DFT results

With LDA, we obtain for the Fe-Pt-Co compound Fe₂PtCo (I4/mmm, #139) (remark: doubtful: it includes the strain energy of another functional's geometry) a formation energy of -0.03 eV per atom.
With r²SCAN, we obtain for LaSnRuTiO₆ (F-43m, #216) a formation energy of -2.39 eV per atom.
Calculations on the tantalum aluminum tin carbide Ta₆AlSnC₄ (P-6m2, #187) with rev-vdW-DF2 (remark: doubtful: it includes the strain energy of another functional's geometry) yield a formation energy of -0.57 eV per atom.
Calculations on the iron cobalt boride Fe₂Co₂₁B₆ (Fm-3m, #225) with PBE yield a formation energy of -0.17 eV per atom.
Calculations on ordered LiTa₀.₅Nb₀.₅Se₃ (R-3, #148) with PBEsol yield a formation energy of -0.76 eV per atom.
Calculations on Mn₃Ni₃AsP₂ (P-6, #174) with PBE (remark: not the ground state) yield a formation energy of -0.46 eV per atom.
Calculations on galena (PbS) (Fm-3m) (started as R3m) with PBEsol yield a formation energy of -0.55 eV per atom. Experiment gives it a formation enthalpy of -98.3 kJ/mol (rocksalt, 300 K).
Calculations on RbAsF₆ (R-3, #148) with PBEsol yield a formation energy of -2.47 eV per atom.
With r²SCAN, we obtain for the strontium ruthenium niobium oxide Sr₂RuNbO₆ (P4/mmm, #123) a formation energy of -2.70 eV per atom.
With r²SCAN, we obtain for Ag₃Bi₂AsSe₆ (P-3m1, #164) a formation energy of -0.23 eV per atom.
Calculations on the Ru-Ir-Co compound RuIrCo (P3m1, #156) with SevenNet-l3i5 (machine-learned potential) yield a formation energy of 0.05 eV per atom.
Calculations on La₂SnN₂S₂ (P-6m2, #187) with PBE yield a formation energy of -0.78 eV per atom.
Calculations on the tin lead sulfide SnPb₃S₄ (Pm, #6) with rev-vdW-DF2 yield a formation energy of -0.64 eV per atom.
Calculations on a freestanding sheet of GeSe with PET-OMat-S (machine-learned potential) yield a formation energy of -0.21 eV per atom.
Calculations on ScSb3Se4Te2 (R3m) with MACE-MPA-0+D3(BJ) (machine-learned potential) yield a formation energy of -0.59 eV per atom.
Calculations on Co2TiAl4 (Cm) with WC (remark: doubtful: it includes the strain energy of another functional's geometry) yield a formation energy of -0.35 eV per atom.